| Crystal | Space group | Method | Result |
|---|---|---|---|
| Ni1 Pt1 Sr1 | P6_3/mmc | r2SCAN | abs. cross section per particle volume (small sphere in water, 400–700 nm) 12 μm²/μm³; abs. cross section per particle volume (small sphere in water, 700–1350 nm) 4.2 μm²/μm³ |
| Hf1 N2 Se1 Th1 | P2_1/m | r2SCAN | dNN(Hf–N) 2.05 Å; dNN(Th–N) 2.36 Å; dNN(Hf–Se) 2.64 Å |
| Cu2 In5 Sr1 | Immm | r2SCAN | imaginary dielectric function ε2 (interband only) at 0.5 eV 47; imaginary dielectric function ε2 (interband only) at 0.75 eV 52; imaginary dielectric function ε2 (interband only) at 1 eV 43; imaginary dielectric function ε2 (interband only) at 1.25 eV 53; imaginary dielectric function ε2 (interband only) at 1.5 eV 45; imaginary dielectric function ε2 (interband only) at 2 eV 29 |
| Sc2Zr3NbN6 | C2/m | r2SCAN | average partial charge on scandium by Bader partitioning 1.80 e; average partial charge on zirconium by Bader partitioning 2.06 e; average partial charge on niobium by Bader partitioning 1.73 e; average partial charge on nitrogen by Bader partitioning -1.92 e |
| Ag1 Pd1 Zn2 | P4/mmm | r2SCAN | plasma frequency 8.38 eV; RMS Fermi velocity 11.3 ×10⁵ m/s; ρ0λ product 8.18 ×10⁻¹⁶ Ω m²; lowest Drude plasma frequency 8.20 eV; ωp,max 8.71 eV; ρ0λ along the best axis 8.09 ×10⁻¹⁶ Ω m² |
| Fr2NiMnF6 | R3m | r²SCAN+U | ΔHf -2.8 eV per atom |
| Ag3 S2 Se2 Ta1 | Cmm2 | r²SCAN+rVV10 | b-axis electron effective mass 0.58 m₀; electron effective mass along c 0.80 m₀; electron effective mass along a 0.81 m₀ |
| MgNb2Ir2 | P4/mbm | r2SCAN | average Bader volume of Mg 7.0 Å³; average Bader volume of Nb 14.7 Å³; average Bader volume of Ir 24.6 Å³ |